DFT results

C on O's site near the interface of amorphous Al2O3 on amorphous InGaZn4O7, 0.3 Å into the amorphous Al2O3 from interface 1 by HSE06 (remark: one site in one model; one charge is only metastable; this method missed its lab check) → 0/-1 trap level above the valence band edge of amorphous InGaZn$_4$O$_7$ 3.07 eV
N substituting for O near the a-HfO$_2$/a-InGaZn$_4$O$_7$ interface, 4.0 Å into the amorphous InGaZn4O7 from interface 2, at a site bonded to 1 Ga + 2 Zn by HISS (remark: one site in one model; includes a wider rearrangement of the stack; not converged with the cell's size; an unsure charge correction; the same calculation in HSE06 missed its lab check) → +5/+2 trap level above the valence band edge of amorphous InGaZn$_4$O$_7$ 2.22 eV